Simulation summary

[r²SCAN+rVV10] Bi₂₄HfSb₇Se₄₈ (Cm): atomic volume = 29.4 Å³ per atom
[r²SCAN] NbMnCo₂ (Fm3̄m): E_form = -0.23 eV atom⁻¹
[r²SCAN+U] inverse spinel nickel ferrite (P4₁22): site magnetic moment (max.) = 3.94 μB, μ_0M = 0.32 T, min(E_non-FM) − E_FM = -208 meV per magnetic atom [lab value: NiFe2O4 (inverse spinel, Fd-3m): ordered moment 4.86 μB (for Fe, tetrahedral A site, neutron diffraction); NiFe2O4 (spinel, Fd-3m): saturation magnetisation 0.339 T (290 K)]
[r²SCAN] Zr₅N₄ (P3̄m1): E_form = -1.74 eV atom⁻¹
[r²SCAN] ordered Ga₀.₇₅Al₀.₂₅Sb (110) surface (I4̄2m): surface formation energy = 0.58 J/m^2
[r²SCAN] Tm₅Pt₄ (Pnma) (remark: 4f moments left out): magnetic moment per atom = 0.00 μB per atom
[DD-RSH-CAM, as a correction to r²SCAN] Ga2AlN3 (Imm2), (010) surface: electron affinity (EA) from the DD-RSH-CAM hybrid functional = 2.70 eV, DD-RSH-CAM ionization potential of the most stable surface = 7.03 eV
[HSE] AgScTe2 (P-421m): calculated lowest direct bandgap = 1.05 eV, calculated band-gap energy (incl. SOC) = 0.91 eV